Computed values

Hf3 N8 Sc5 (space group R-3m); derived from the Boltzmann equation for a metal (on r2SCAN's electron-phonon coupling, with PBEsol's spin-orbit correction); ρ_ph(300 K) × density: 81.0 μΩ cm g/cm³